Simulation summary

Formula  Space group  Functional  Remark  Total magnetic moment per atom [Bohr magnetons per atom]
AcB2C2  P4/mbm  r2SCAN  -  0.00
Cs6CdC48  Cmmm  PBEsol  -  0.00
Na4Zr2Ge3O12  R-3c  r2SCAN  -  0.00
Cd3(BO3)2  R-3c  r2SCAN+rVV10  -  0.00
Ra2ZnN2  I4/mmm  r2SCAN+rVV10  -  0.00
K2ZnSb4  I-42d  PBE  -  0.00
LiZnGa2  P4/mmm  LDA  -  0.00
NaDyTi2O6  R3  r2SCAN  4f moments left out  0.00
BaAu2H2  P-6m2  r2SCAN  -  0.00
ScTiNi2Si2  P2_1/m  r2SCAN  -  0.00
K6HgSe4  P63mc  r2SCAN+rVV10  -  0.00
CaSnSiO5  C2/c  HSE06  -  0.00
Ag3SI  R3  r2SCAN  -  0.00
Cs2CaGeBr6  Fm-3m  r2SCAN+rVV10  -  0.00
Rb2S2  P-62m  r2SCAN+rVV10  -  0.00
SnAsBr  P-3m1  r2SCAN+rVV10  -  0.00
AuInS2  R-3m  r2SCAN+rVV10  -  0.00
SbAsO3  Pbca  HSE06+D3  -  0.00
Cs3V5O14  P31m  r2SCAN  -  0.00
Cu3Sn4Te2I7  P3m1  HSE06+D3  -  0.00
Ca2Pd2Al  Immm  r2SCAN  -  0.00
LaBi3S6  Pmn2_1  r2SCAN+rVV10  -  0.00
Si2SBr2  C2/m  r2SCAN+rVV10  -  0.00
La2ScBi3Te2  I4/mmm  r2SCAN  -  0.00
PtHf2N2Br4  C2/m  r2SCAN+rVV10  -  0.00
CsInTe2  I-4m2  r2SCAN  -  0.00
ScZr2Ru2Cu  P-3m1  PBE  -  0.00
LiBe4  P-3m1  PBEsol  -  0.00
AlCH  P4/nmm  rev-vdW-DF2  -  0.00
Rb3NbS4  I-43m  r2SCAN+D3  -  0.00
Ho3ScNb4C8  R-3m  r2SCAN  4f moments left out  0.00
Ru2AuAl3  P4/mmm  r2SCAN  -  0.00